{"formula": "BeMgS₂", "sg": "No. 122", "xc": "DFT (r2SCAN)", "formation energy [eV per atom]": -1.39}